Simulation summary

Compound, Case, Functional, Remark, O 1s XPS binding energy shift (initial-state approximation) referenced to the mean of all O sites in the defect-free film [eV], Initial-state O 1s core-level shift (CLS) from the same atom's binding energy in the pristine structure [eV]
amorphous InGaZnO4, "O atom (bonded to 2 Ga and 1 Zn; 3.30 Å from the defect) at interstitial H (charge +1; as a hydroxyl; nearest metals Zn at 2.2 Å, Zn at 2.4 Å, In at 2.5 Å, Ga at 2.7 Å and Ga at 2.8 Å)", r2SCAN, "not checked against measurements; a learned potential made the glass; without the cell's charged background, about 0.2 eV higher per unit of positive charge; with the core hole its sign may differ", 0.64, 0.55